First-principles data

Q: What does DFT (r2SCAN) give for TaMo (Pm3̄m, #221)?
A: The electron-phonon coupling constant λ is 0.272 and the electrons' mean free path at 300 K is 15.61 nm.